Computed values

| formula | symmetry | case | functional | work function Φ [eV] |
|---|---|---|---|---|
| SnGe4C(11-20) surface | P3m1 | 3.9 Å film | PBE | 4.34 |